DFT (r2SCAN) predicts that Sc4Ru3Si in P4/mmm has a density of states within about 0.4 eV of the Fermi energy of 0.494 states/eV per atom.